Calculated properties

According to r2SCAN+rVV10 on r2SCAN geometries, the recoil ejection of Br from the surface of a-HfO<sub>2</sub> with each replaced O exchanged for 2 Br, 0.8 per nm², starting from the bare surface (Br atom 0.40 Å below the topmost atom, with 2 Br-Hf bonds to the surface, recoil along the outward surface normal, 1.19 nm² cell, 0 K) (remark: not checked against measurements; a learned potential made the glass) has an unrelaxed binding energy of Br (cost of removal as a neutral atom, all atoms fixed) of 5.40 eV.